interstitial O near the SiO2/Si(001) interface under 1.5% biaxial tensile strain, 5.1 Å from interface 2 on the a-SiO2 side, q = 0: 1 O + 1 Si neighbours, q = -2: 2 Si neighbours by HSE06 (remark: one site in one model; the defect moves or rebonds away from this site; its depth differs with its charge) => total spin magnetic moment (q = -1) 1 μ_B, nearest-neighbor distance of the O atom, to Si, charge state -1 1.578 Å, IAO atomic charge of O for the defect in charge state -1 -0.90 e, largest local magnetic moment by Hirshfeld analysis, on O, charge state -1 0.82 μ_B